According to one-shot HSE06 on r2SCAN+rVV10 orbitals and geometries, an unsupported 8-cation-layer (001) slab cleaved from ferroelectric o-ZrO$_{2}$ (Pca21) (c-axis polarization, per 27 Å² cell: 1 extra OH⁻ on the positive side, 1 extra H⁺ on the negative side) (remark: this method missed its lab check; sensitive to the arrangement of H; the k-mesh can miss a band edge) has an ionisation energy (from the bulk band edge, polarization's positive face) of 7.57 eV and an ionisation energy (from the bulk band edge, polarization's negative face) of 7.44 eV.